Simulation summary

ScSe2Y (P4/mmm, no. 123); HSE06; K_0 86 GPa
MoPd4 (I4/m, no. 87); SevenNet-l3i5 (machine-learned potential); K_0 175 GPa